Relaxed structures from a DFT study of these cases:
- Ir in place of one Ru atom in the top plane of the Ru(10-11) surface
- Ir in place of one Ru atom 0.3 Å below the Ru(10-11) surface
- Ir in place of one Ru atom 2.3 Å below the Ru(10-11) surface
- Ir in place of one Ru atom 4.4 Å below the Ru(10-11) surface

They can include metastable forms, forms that only their symmetry keeps from distorting, and reference structures, such as a clean host or a free molecule. Many lattices were held, and may come from another functional. Learned potentials proposed many of the starting structures, and made any amorphous part.

A slab (1 Ir and 59 Ru atoms), relaxed in rev-vdW-DF2 with the first 20 atoms held:
60
Lattice="8.3445 0 0 -2.6488 7.9129 0 0 0 24.1" pbc="T T F"
Ru 7.756 1.501 5.5
Ru 5.557 3.083 5.5
Ru 3.358 4.666 5.5
Ru 1.16 6.248 5.5
Ru -1.039 7.831 5.5
Ru 4.023 0.952 5.843
Ru 1.825 2.535 5.843
Ru -0.374 4.117 5.843
Ru 5.772 5.7 5.843
Ru 3.573 7.283 5.843
Ru 5.997 1.376 7.556
Ru 3.798 2.958 7.556
Ru 1.6 4.541 7.556
Ru -0.599 6.123 7.556
Ru 5.547 7.706 7.556
Ru 2.264 0.827 7.899
Ru 0.066 2.41 7.899
Ru 6.212 3.992 7.899
Ru 4.013 5.575 7.899
Ru 1.814 7.158 7.899
Ru 4.239 1.25 9.619
Ru 2.039 2.833 9.616
Ru -0.16 4.416 9.619
Ru 5.986 5.997 9.619
Ru 3.787 7.58 9.619
Ru 0.507 0.703 9.961
Ru 6.653 2.285 9.96
Ru 4.453 3.867 9.96
Ru 2.254 5.45 9.961
Ru 0.056 7.034 9.96
Ru 2.479 1.123 11.663
Ru 0.279 2.706 11.663
Ru 6.425 4.288 11.666
Ru 4.227 5.872 11.665
Ru 2.028 7.454 11.666
Ru 7.095 0.581 12.014
Ru 4.889 2.159 12.016
Ru 2.694 3.742 12.012
Ru 0.497 5.321 12.016
Ru -1.701 6.912 12.014
Ru 0.709 0.984 13.747
Ru 6.858 2.573 13.759
Ru 4.662 4.159 13.761
Ru 2.465 5.74 13.762
Ru 0.264 7.319 13.759
Ru 5.318 0.435 14.083
Ru 3.131 2.021 14.069
Ru 0.924 3.61 14.069
Ru -1.275 5.181 14.083
Ru 4.87 6.764 14.081
Ru 7.312 0.884 15.747
Ru 5.124 2.473 15.74
Ru 2.923 4.059 15.748
Ru 0.72 5.643 15.74
Ru -1.482 7.214 15.747
Ru 3.567 0.318 16.039
Ru -0.83 3.482 16.038
Ru 5.319 5.064 16.037
Ru 3.114 6.651 16.037
Ir 1.371 1.904 16.053

A slab (1 Ir and 59 Ru atoms), relaxed in rev-vdW-DF2 with the first 20 atoms held:
60
Lattice="8.3445 0 0 -2.6488 7.9129 0 0 0 24.1" pbc="T T F"
Ru 7.756 1.501 5.5
Ru 5.557 3.083 5.5
Ru 3.358 4.666 5.5
Ru 1.16 6.248 5.5
Ru -1.039 7.831 5.5
Ru 4.023 0.952 5.843
Ru 1.825 2.535 5.843
Ru -0.374 4.117 5.843
Ru 5.772 5.7 5.843
Ru 3.573 7.283 5.843
Ru 5.997 1.376 7.556
Ru 3.798 2.958 7.556
Ru 1.6 4.541 7.556
Ru -0.599 6.123 7.556
Ru 5.547 7.706 7.556
Ru 2.264 0.827 7.899
Ru 0.066 2.41 7.899
Ru 6.212 3.992 7.899
Ru 4.013 5.575 7.899
Ru 1.814 7.158 7.899
Ru 4.237 1.25 9.616
Ru 2.038 2.832 9.62
Ru -0.16 4.415 9.617
Ru 5.986 5.996 9.618
Ru 3.786 7.58 9.618
Ru 0.506 0.702 9.96
Ru 6.651 2.286 9.961
Ru 4.452 3.867 9.961
Ru 2.254 5.449 9.961
Ru 0.056 7.032 9.961
Ru 2.479 1.124 11.664
Ru 0.279 2.707 11.664
Ru 6.421 4.288 11.671
Ru 4.227 5.872 11.664
Ru 2.028 7.45 11.671
Ru 7.092 0.577 12.013
Ru 4.892 2.159 12.01
Ru 2.696 3.745 12.014
Ru 0.494 5.325 12.011
Ru -1.704 6.908 12.013
Ru 0.714 0.992 13.759
Ru 6.859 2.575 13.759
Ru 4.669 4.156 13.752
Ru 2.459 5.746 13.752
Ru 0.265 7.322 13.759
Ru 5.323 0.44 14.084
Ru 3.121 2.007 14.074
Ru 0.913 3.597 14.074
Ru -1.272 5.187 14.083
Ru 4.874 6.77 14.078
Ru 7.316 0.893 15.744
Ru 5.12 2.473 15.745
Ru 0.72 5.64 15.745
Ru -1.475 7.221 15.744
Ir 2.92 4.056 15.759
Ru 3.569 0.313 16.036
Ru 1.366 1.897 16.038
Ru -0.836 3.484 16.036
Ru 5.327 5.067 16.038
Ru 3.114 6.66 16.038

A slab (1 Ir and 59 Ru atoms), relaxed in rev-vdW-DF2 with the first 20 atoms held:
60
Lattice="8.3445 0 0 -2.6488 7.9129 0 0 0 24.1" pbc="T T F"
Ru 7.756 1.501 5.5
Ru 5.557 3.083 5.5
Ru 3.358 4.666 5.5
Ru 1.16 6.248 5.5
Ru -1.039 7.831 5.5
Ru 4.023 0.952 5.843
Ru 1.825 2.535 5.843
Ru -0.374 4.117 5.843
Ru 5.772 5.7 5.843
Ru 3.573 7.283 5.843
Ru 5.997 1.376 7.556
Ru 3.798 2.958 7.556
Ru 1.6 4.541 7.556
Ru -0.599 6.123 7.556
Ru 5.547 7.706 7.556
Ru 2.264 0.827 7.899
Ru 0.066 2.41 7.899
Ru 6.212 3.992 7.899
Ru 4.013 5.575 7.899
Ru 1.814 7.158 7.899
Ru 4.237 1.25 9.619
Ru 2.038 2.832 9.618
Ru -0.16 4.414 9.619
Ru 5.987 5.997 9.619
Ru 3.786 7.581 9.619
Ru 0.506 0.702 9.958
Ru 6.65 2.285 9.961
Ru 4.453 3.868 9.962
Ru 2.254 5.45 9.962
Ru 0.056 7.032 9.961
Ru 2.481 1.123 11.664
Ru 0.278 2.71 11.664
Ru 6.426 4.287 11.667
Ru 4.224 5.869 11.667
Ru 2.026 7.454 11.667
Ru 7.085 0.576 12.007
Ru 4.891 2.16 12.013
Ru 2.695 3.744 12.017
Ru 0.495 5.324 12.013
Ru -1.703 6.901 12.007
Ir 0.712 0.989 13.75
Ru 6.852 2.578 13.76
Ru 4.665 4.154 13.762
Ru 2.458 5.743 13.762
Ru 0.27 7.316 13.761
Ru 5.319 0.436 14.084
Ru 3.134 2.025 14.087
Ru 0.926 3.614 14.087
Ru -1.275 5.183 14.084
Ru 4.864 6.758 14.084
Ru 5.116 2.471 15.749
Ru 0.718 5.636 15.749
Ru 7.311 0.89 15.751
Ru 2.921 4.058 15.751
Ru -1.477 7.216 15.751
Ru 3.569 0.313 16.041
Ru 1.373 1.907 16.05
Ru -0.836 3.484 16.041
Ru 5.318 5.064 16.041
Ru 3.114 6.65 16.041

A slab (1 Ir and 59 Ru atoms), relaxed in rev-vdW-DF2 with the first 20 atoms held:
60
Lattice="8.3445 0 0 -2.6488 7.9129 0 0 0 24.1" pbc="T T F"
Ru 7.756 1.501 5.5
Ru 5.557 3.083 5.5
Ru 3.358 4.666 5.5
Ru 1.16 6.248 5.5
Ru -1.039 7.831 5.5
Ru 4.023 0.952 5.843
Ru 1.825 2.535 5.843
Ru -0.374 4.117 5.843
Ru 5.772 5.7 5.843
Ru 3.573 7.283 5.843
Ru 5.997 1.376 7.556
Ru 3.798 2.958 7.556
Ru 1.6 4.541 7.556
Ru -0.599 6.123 7.556
Ru 5.547 7.706 7.556
Ru 2.264 0.827 7.899
Ru 0.066 2.41 7.899
Ru 6.212 3.992 7.899
Ru 4.013 5.575 7.899
Ru 1.814 7.158 7.899
Ru 4.236 1.25 9.619
Ru 2.042 2.832 9.615
Ru -0.162 4.419 9.615
Ru 5.986 5.996 9.619
Ru 3.785 7.578 9.618
Ru 0.506 0.694 9.956
Ru 6.643 2.282 9.957
Ru 4.452 3.867 9.962
Ru 2.256 5.453 9.963
Ru 0.055 7.032 9.962
Ru 2.483 1.121 11.669
Ir 0.279 2.706 11.672
Ru 6.42 4.293 11.669
Ru 4.23 5.869 11.669
Ru 2.024 7.457 11.669
Ru 7.084 0.568 12.017
Ru 4.89 2.16 12.017
Ru 2.704 3.747 12.019
Ru 0.496 5.337 12.019
Ru -1.703 6.906 12.017
Ru 0.716 0.989 13.769
Ru 6.856 2.575 13.769
Ru 4.663 4.158 13.764
Ru 2.465 5.743 13.765
Ru 0.264 7.324 13.764
Ru 5.321 0.438 14.084
Ru 3.126 2.021 14.088
Ru 0.929 3.609 14.1
Ru -1.274 5.188 14.088
Ru 4.872 6.767 14.083
Ru 7.318 0.892 15.746
Ru 5.122 2.475 15.747
Ru -1.477 7.224 15.746
Ru 2.92 4.057 15.751
Ru 0.722 5.639 15.75
Ru 3.568 0.318 16.041
Ru 1.369 1.901 16.043
Ru -0.831 3.485 16.043
Ru 5.316 5.066 16.04
Ru 3.118 6.649 16.041
